{"compound": "Ti at an Ni site in a-Ni50Ta50", "system": "mean over sites", "method": "RPBE on r2SCAN geometries", "remark": "not checked against measurements; a learned potential made the glass; some hops end in hardly any well; only 1 site gave a value; sites were chosen for an easy hop of the host's atom", "energy barrier for hopping into an adjacent Ni vacancy [eV]": 2.59}